Calculated properties

According to optB88-vdW, Pt<sub>2</sub>AlCuF<sub>12</sub> (space group P-1) (remark: doubtful) has an electron effective mass m* of 2.63 mₑ.
At the DFT (PBE) level, AlGa<sub>2</sub>ScO<sub>6</sub> (space group R3) (-2.4% [0001] uniaxial strain) shows an electron effective mass m* of 0.39 mₑ.